{"compound": "oxygen defect in Al42Ga4In2N48", "method": "VASP (PBEsol, Makov-Payne)", "depth of the thermodynamic transition level ε(+/−) [eV]": -0.452, "vertical ionization energy of the defect [eV]": 0.942}
{"compound": "Ge dopant in Al35Ga13N48 under an applied strain of −2%", "method": "VASP (PBEsol, Makov-Payne)", "depth of the thermodynamic transition level ε(+/−) [eV]": -0.00190, "effective electron correlation energy U [eV]": 0.103, "vertical ionization energy of the defect [eV]": 1.67}
{"compound": "tin defect in Al26Ga20B2N48", "method": "VASP (PBEsol, Makov-Payne)", "depth of the thermodynamic transition level ε(+/−) [eV]": -0.372, "effective electron correlation energy U [eV]": 0.841}
{"compound": "Sn in Al24Ga24N48 at −2% strain", "method": "VASP (PBEsol, Makov-Payne)", "depth of the thermodynamic transition level ε(+/−) [eV]": -0.159, "effective electron correlation energy U [eV]": 0.403}
{"compound": "germanium defect in Al18Ga28In2N48", "method": "VASP (PBEsol, Makov-Payne)", "depth of the thermodynamic transition level ε(+/−) [eV]": -0.792, "effective electron correlation energy U [eV]": 1.66, "vertical ionization energy of the defect [eV]": 0.871}
{"compound": "S in Al41Ga7N48", "method": "HSE (32% exact exchange) with Kumagai-Oba charge correction", "depth of the thermodynamic transition level ε(+/−) [eV]": 0.219, "effective electron correlation energy U [eV]": 0.146}
{"compound": "Si in Al43Ga5N48", "method": "Our DFT code (r2SCAN, Freysoldt)", "depth of the thermodynamic transition level ε(+/−) [eV]": -0.313, "effective electron correlation energy U [eV]": 0.735, "vertical ionization energy of the defect [eV]": 1.20}
{"compound": "Sn in Al30Ga14In4N48 at −1% strain", "method": "HSE (32% exact exchange) with Kumagai-Oba charge correction", "depth of the thermodynamic transition level ε(+/−) [eV]": 0.271, "effective electron correlation energy U [eV]": -0.180}